First-principles data

HSE06 on r²SCAN geometries run on amorphous InGaZnO4 (cooled at 270 K/ps), Ga atom (bonded to 4 O; 3.90 Å from the defect) at an O vacancy (charge +2; the missing O was bonded to 1 In, 1 Ga and 1 Zn; nearest metals In at 1.9 Å, Zn at 2.0 Å, Ga at 2.5 Å, Ga at 3.1 Å and Ga at 3.3 Å) (remark: such values missed their lab check; a learned potential made the glass) finished: quadrupole coupling C_Q of ⁷¹Ga = 15.5 MHz